Calculated properties

Crystal & Symmetry & System & Theory & Remark & Result & lab value \\
\hline
F on O's site in amorphous InGaZnO4 (cooled at 3 K/ps) & - & at an O site originally bonded to Zn at 1.96 Å, Ga at 2.02 Å, In at 2.19 Å, In at 2.26 Å, Fermi level at the conduction band minimum, against ½F2 and ½O2 & DD-PBE0 & a learned potential made the glass; not checked against measurements; one site in one model & formation energy in charge state +1 -0.25 eV; formation energy in charge state -1 0.18 eV & - \\
Hf(OtBu)4 adsorbed on bare Ru(0001) & - & non-dissociative adsorption, θ = 0.63 nm⁻² & r2SCAN+rVV10 & this method missed its lab check & adsorption energy, defined as E(adsorbate/surface) − E(surface) − E(free adsorbate) -2.96 eV & - \\
AlMe3 adsorbed on a free monolayer of MoSe2 & - & non-dissociative adsorption, θ = 0.66 nm⁻² & r2SCAN+rVV10 & not checked against measurements; counts from the monomer, though the vapour can be largely dimers & adsorption energy, defined as E(adsorbate/surface) − E(surface) − E(free adsorbate) -0.54 eV & - \\
elementary step CH₂C(CH)N* + * → CHC(CH)N* + H* on CoSi₂(111) with Si termination & - & - & r2SCAN+rVV10//rev-vdW-DF2 & the same calculation in rev-vdW-DF2 missed its lab check & barrier height from the adsorbed reactant to the transition state 0.95 eV & - \\
CH₃C(O)CHCCH–ScSi(010) adsorption system (scandium/silicon surface termination, Miller indices in the c < a < b setting) & - & - & optB88-vdW//rev-vdW-DF2 & the same calculation in rev-vdW-DF2 missed its lab check; the program warned about an electronic state & formation energy E_f with respect to gaseous CH₄, H₂O and H₂ 3.70 eV & - \\
a-InGaZnO (In:Ga:Zn = 1:1:2) & - & O atom (bonded to 2 In, 1 Ga and 1 Zn; 2.99 Å from the defect) at an O vacancy holding one H (charge -1; as H on metal; the missing O was bonded to 1 In, 1 Ga and 2 Zn; nearest metals In at 1.7 Å, In at 2.1 Å, Zn at 2.2 Å, Ga at 2.7 Å and Zn at 3.2 Å) & r²SCAN & not checked against measurements; a learned potential made the glass; metals trap two of the electrons, and in HSE06 such forms are almost never as stable as charge +1; includes a lasting rearrangement of the glass; without the cell's charged background, about 0.2 eV higher per unit of positive charge; with the core hole its sign may differ & initial-state O 1s core-level shift (CLS) from the mean O binding energy in the defect-free film 0.07 eV; defect-induced initial-state shift in the O 1s binding energy of the same atom 0.29 eV & - \\
hydroxylated monoclinic ZrO2(-111), with 4.5 bridging OH per nm² & - & reaction O-H* + MoO2Cl2 → O-MoO2Cl* + HCl at a full inhibitor layer of acetylacetone (enol) (bound by Hacac + OH* → C5H7O2* + H2O; 3.0 per nm²), 1.33 nm² cell, gas at 10 Pa & transition-state theory on r2SCAN+rVV10 & not checked against measurements; with estimated vibrations & log10[k_des(product) (s⁻¹)] at 400 °C 11.6; base-10 logarithm of the reactive sticking coefficient, 400 °C -7.6 & - \\
the gas-phase dissociative electron attachment e⁻ + CF3Cl → CF3⁻ + Cl & - & - & CCSD(T)//ωB97X-D3(BJ) & not checked against measurements & thermodynamic threshold (T = 0 K) 1.91 eV & - \\
Lu₅Ir₂ & C2/c, no. 15 & r2SCAN-relaxed structure, b < c < a & PBEsol & - & ⟨vF⟩ 2.17 ×10⁵ m/s & - \\
methylated a-SiO₂ (SiOCH model) with 2.8 Si-CH₃ and 1.4 OH per nm² & - & reaction [C4H12NSi]* + Ru(chd)(CO)3 → [C4H12NSi]Ru(chd)(CO)2* + CO (Ru(chd)(CO)3 = tricarbonyl(1,3-cyclohexadiene)ruthenium) at a full inhibitor layer of bis(dimethylamino)dimethylsilane (bound by SiMe2(NMe2)2 + H* → SiC4H12N* + C2H7N; 0.7 per nm²), at a gas pressure of 10 Pa, in a 1.45 nm² simulation cell & transition-state theory on rev-vdW-DF2//r2SCAN+rVV10 & not checked against measurements; an unconfirmed saddle; one patch of a glass that a learned potential made; the slab may have a lower form; with estimated vibrations & base-10 logarithm of the per-site net rate in s⁻¹ at 150 °C, assuming no competing reactions -17.8; base-10 logarithm of the per-site net rate in s⁻¹ at 250 °C, assuming no competing reactions -14.7; base-10 logarithm of the per-site net rate in s⁻¹ at 350 °C, assuming no competing reactions -12.5 & - \\
substitutional Gd on the Hf site at the 90° head-to-tail (011) domain wall of orthorhombic Pca2_1 HfO₂ & - & b↔c twin, operation (a,c,b), charge state -1, defect at (0.5, 0.5, 0) in the nonpolar parent cell, one defect per 74 Å² of domain wall & r2SCAN+rVV10 & not checked against measurements; the two domains differ here, though by symmetry they shouldn't; the periodic cell distorts the wall's potential step; the wall slides freely from some places; uncorrected for its images' field, which can attract the wall & binding energy of the defect to the domain wall, positive for attraction 0.194 eV & - \\
the gas-phase ion-pair formation e⁻ + AgCl(NH3) → AgCl⁻ + NH3⁺ + e⁻ & - & - & PBE0-D3(BJ)//ωB97X-D3(BJ) & not checked against measurements & thermodynamic threshold (T = 0 K) 9.73 eV & - \\
V₂N (divanadium nitride) & P3̄1m, no. 162 & Cu solute, element-rich limits at μi = μi(pure element) or where a vacancy formation energy reaches zero, other compounds neglected & optB86b-vdW on r2SCAN geometries & the same calculation in r2SCAN missed its lab check & equilibrium activation energy Q for diffusion via V vacancies in the V-rich limit, measured from its lowest-energy site 5.27 eV; equilibrium activation energy Q for diffusion via V vacancies in the N-rich limit, measured from its lowest-energy site 3.62 eV & - \\
a-InGaZnO (In:Ga:Zn = 1:3:2) & - & Ga atom (with a share of the trapped electrons; neighbours O at 1.98, 1.99 and 2.02 Å; nearest metal Zn at 2.50 Å; 1.62 Å from the defect) at an O vacancy holding one H (charge -1; as H on metal; the missing O was bonded to 1 In, 1 Ga and 2 Zn; nearest metals Zn at 1.4 Å, Ga at 1.6 Å, Zn at 2.3 Å, In at 2.4 Å and Ga at 3.4 Å) & LAK on r2SCAN geometries & such values missed their lab check; a learned potential made the glass; it may ionize in a larger cell; metals trap two of the electrons, and in HSE06 such forms are almost never as stable as charge +1 & C_Q(⁷¹Ga) -29.1 MHz; electric field gradient asymmetry parameter 0.61 & - \\
LiNbO3-type lithium tantalate & - & substitutional aluminum impurity at the lithium site, each chemical potential set to the energy per atom of the pure element & HSE06 & not checked against measurements & defect formation energy at mid-gap -2.84 eV; preferred defect charge q with the electron chemical potential at mid-gap 2 e; defect formation energy at the valence band maximum (q = +2) -8.32 eV & - \\
wurtzite zinc oxide & - & substitutional phosphorus impurity at the oxygen site, most stable configuration of each charge state & r²SCAN & not checked against measurements & (0/-) CTL above the VBM 1.01 eV; dε(0/-1)/dP, referenced to the VBM -3 meV/GPa; pressure coefficient of the energy separation from the (0/-1) level up to the CBM 13 meV/GPa & ZnO (P63mc): defect level above the valence band = 130 meV (for P, acceptor, O site) \\